PET-OMAD-S (machine-learned potential) run on Hf2NbMoN4 [P-6m2], +1% biaxial strain in the (0001) plane finished: E_strained − E_unstrained = 3.110 meV atom⁻¹, direction-averaged in-plane stress σip (positive for tension) = 4.623 GPa
r²SCAN run on SnSi7 [Amm2], +2% biaxial strain in the (001) plane, other dimensions held finished: E_strained − E_unstrained = 10.70 meV atom⁻¹, direction-averaged in-plane stress σip (positive for tension) = 3.759 GPa
PBE run on SnSi5C6 [No. 156], (0001)-plane biaxial strain: -4.5% finished: E_strained − E_unstrained = 80.61 meV atom⁻¹, direction-averaged in-plane stress σip (positive for tension) = -27.25 GPa
SevenNet-0 (machine-learned potential) run on La5YO9 [No. 146], (0001)-plane biaxial strain: +1.2% finished: E_strained − E_unstrained = 2.856 meV atom⁻¹, direction-averaged in-plane stress σip (positive for tension) = 2.328 GPa
PBE+D3(BJ) run on Sn2S3Se [Cm], +1.2% biaxial strain in the (100) plane finished: E_strained − E_unstrained = 2.767 meV atom⁻¹, direction-averaged in-plane stress σip (positive for tension) = 1.584 GPa
PBE run on ZrSnS2Se2, 2D sheet, +1% in-plane biaxial strain finished: E_strained − E_unstrained = 1.701 meV atom⁻¹, mean normal membrane stress (tension positive) = 0.682 N/m
PET-OMat-S (machine-learned potential) run on BaCd2P2 [No. 164], (0001) biaxial strain, ε∥ = +1.6%, ε⊥ = 0 finished: E_strained − E_unstrained = 4.823 meV atom⁻¹, direction-averaged in-plane stress σip (positive for tension) = 1.751 GPa
PBEsol run on Sn2GeTe3 [No. 164], (11-20)-plane biaxial strain: +1% (remark: doubtful) finished: E_strained − E_unstrained = 1.509 meV atom⁻¹
MACE-MPA-0 (machine-learned potential) run on In2MnSnTe4 [No. 121], (001)-plane biaxial strain: +0.8% finished: E_strained − E_unstrained = 0.305 meV atom⁻¹, direction-averaged in-plane stress σip (positive for tension) = 0.185 GPa
PBE run on ordered KTa0.5Nb0.5O3 [No. 123], +1.8% shear, axes [001] and [100] (remark: doubtful: it includes the strain energy of another functional's geometry) finished: E_strained − E_unstrained = 1.459 meV atom⁻¹
PBEsol run on ordered PbSe0.6Te0.4 [No. 12], (0001) biaxial strain, ε∥ = -2.4%, ε⊥ = 0 finished: E_strained − E_unstrained = 12.80 meV atom⁻¹, direction-averaged in-plane stress σip (positive for tension) = -2.950 GPa
rev-vdW-DF2 run on ordered PtS1.4Se0.6 [No. 156], +1.6% axial strain along [1-100] at fixed cross-section finished: E_strained − E_unstrained = 2.750 meV atom⁻¹, uniaxial stress (tension positive) = 3.001 GPa
MACE-MPA-0+D3(BJ) (machine-learned potential) run on Ag2S [Cmcm], +3% uniaxial strain along [100] (remark: doubtful: it relaxed to a cell whose proportions differ from the given one's by over 8%) finished: E_strained − E_unstrained = 3.448 meV atom⁻¹, uniaxial stress (tension positive) = 1.881 GPa
Stillinger-Weber (force field) run on WSSe, 2D sheet, +0.8% in-plane biaxial strain finished: E_strained − E_unstrained = 1.776 meV atom⁻¹, mean normal membrane stress (tension positive) = 1.173 N/m
GFN1-xTB (tight binding) run on Al4SbAs3 [P-43m], +0.75% biaxial strain in the (001) plane finished: E_strained − E_unstrained = 0.554 meV atom⁻¹, direction-averaged in-plane stress σip (positive for tension) = 0.512 GPa
MEAM (force field) run on CoNiAl2 [No. 65], (001)-plane biaxial strain: -0.5% (remark: doubtful: it relaxed to a cell whose proportions differ from the given one's by over 8%) finished: E_strained − E_unstrained = 0.424 meV atom⁻¹, direction-averaged in-plane stress σip (positive for tension) = -1.172 GPa
Tersoff (force field) run on Ge2Si [P3m1], -1% uniaxial strain along [11-20] finished: E_strained − E_unstrained = 0.977 meV atom⁻¹, uniaxial stress (tension positive) = -1.436 GPa
r²SCAN run on ScInO3 [No. 155], (0001) biaxial strain, ε∥ = +2%, ε⊥ = 0 (remark: doubtful) finished: E_strained − E_unstrained = 12.83 meV atom⁻¹
GFN1-xTB (tight binding) run on WMoS2Se2 [P3m1], -2% biaxial strain in the (0001) plane finished: E_strained − E_unstrained = 9.077 meV atom⁻¹, direction-averaged in-plane stress σip (positive for tension) = -4.139 GPa
PET-OMat-S (machine-learned potential) run on Co2Ag2Al3 [No. 8], ε_[001] = +2%, uniaxial finished: E_strained − E_unstrained = 1.647 meV atom⁻¹, uniaxial stress (tension positive) = 1.754 GPa
PET-OMat-S (machine-learned potential) run on ordered Sn0.5GeSi1.5N4 [No. 5], (001)-plane biaxial strain: -2.4% finished: E_strained − E_unstrained = 17.39 meV atom⁻¹, direction-averaged in-plane stress σip (positive for tension) = -10.61 GPa
PBEsol run on ordered In0.6Ga0.4P0.4As0.6 [No. 160], (0001)-plane biaxial strain: +1% finished: E_strained − E_unstrained = 2.068 meV atom⁻¹, direction-averaged in-plane stress σip (positive for tension) = 1.293 GPa
CHGNet 0.3.0 (machine-learned potential) run on Ni3Fe [No. 139], (001)-plane biaxial strain: +1.2% finished: E_strained − E_unstrained = 0.831 meV atom⁻¹, direction-averaged in-plane stress σip (positive for tension) = 0.946 GPa
MEAM (force field) run on CSi7 [No. 146], -1.5% axial strain along [11-20] at fixed cross-section finished: E_strained − E_unstrained = 2.705 meV atom⁻¹, uniaxial stress (tension positive) = -3.737 GPa